Mg1 S8 Sr1 Tm5 (space group No. 71) was studied in r2SCAN meta-GGA, where its width of the clear window above the lowest plasmon equals 0.25 eV, its width of the hyperbolic range of photon energy equals 0.02 eV, its chroma C* equals 18, its lightness L* equals 36, its redness a* equals 17 and its yellowness b* equals 7. Within r²SCAN+rVV10, In2Te4S (space group P-1) is found to have a density of 5.55 g/cm³, an energy above competing phases of 35 meV/atom and a cohesive energy of 2.99 eV/atom. Within HSE06+D3, rhombohedral boron monosulfide is found to have a calculated least direct gap of 4.21 eV, a density of 2.71 g/cm³ and an energy above competing phases of -85 meV/atom. Within a learned potential, in random cells that it relaxed and DFT didn't, Ag2 As1 Cu1 S4 (space group No. 121) (pair: Ag Cu) is found to have an ordering energy by a learned potential, in cells that it relaxed and DFT didn't of 2 meV per atom.